According to optB86b-vdW, Rh2Ga2Sn in P-3m1 has a formation energy of -0.44 eV per atom. At the HSE06 hybrid DFT level, intermetallic Be5Ti in P6/mmm, #191 shows a formation energy of -0.22 eV per atom. According to DFT-LDA, titanium molybdenum ruthenium nitride (TiMo2RuN4) in P-3m1, #164 (remark: doubtful: it includes the strain energy of another functional's geometry) has a formation energy of -1.07 eV per atom. At the vdW-DF-cx level, In3Al4Sb7 in R3m (remark: doubtful: it includes the strain energy of another functional's geometry) shows a formation energy of -0.07 eV per atom. According to MACE-MPA-0 (machine-learned potential), platinum telluride (PtTe2) in I4/mmm, #139 (remark: doubtful: it includes the strain energy of another functional's geometry) has a formation energy of 0.10 eV per atom. In the lab, PtTe2 (P-3m1) shows a formation enthalpy of -14 kcal/mol (298 K). At the GGA-PBEsol level, intermetallic Rh3ZnGa2 in P4/mmm, #123 shows a formation energy of -0.66 eV per atom. According to GGA-PBEsol, Hg7S2Se3Te2 in R3m, #160 has a formation energy of -0.16 eV per atom. According to GGA-PBEsol, intermetallic CaYPd4Ga2 in P-6m2, #187 has a formation energy of -0.81 eV per atom.